ordered In₀.₆₂₅Ga₀.₃₇₅As in #6
functional: r2SCAN+D3(BJ)-ATM
calculated widest gap in the density of states around EF: 0.266 eV
calculated E_gap (HOMO-LUMO): 0.266 eV

Hf₂Co₃Si₄ in #14
functional: PBEsol
frequency of the lowest Γ-point optical mode (negative values denote imaginary frequencies): 96.49 cm-1